With ωB97X-D3(BJ), we obtain for the product complex of the gas-phase ligand exchange RuHCl3 + SiH4 → RuH2Cl2 + SiH3Cl (singlet) a ruthenium–silicon interatomic distance for the additional bond joining the reactants of 2.18 angstrom, a bond order (Mayer) of the additional Ru···Si bonding interaction between the reactants of 1.02, a ruthenium–hydrogen interatomic distance for the additional bond joining the reactants of 1.74 angstrom, a bond order (Mayer) of the additional Ru···H bonding interaction between the reactants of 0.40, an internuclear distance R(H–H) of the extra bond between the two reacting species of 1.03 angstrom and a Mayer bond order of the additional H–H bond between the two reactants of 0.36.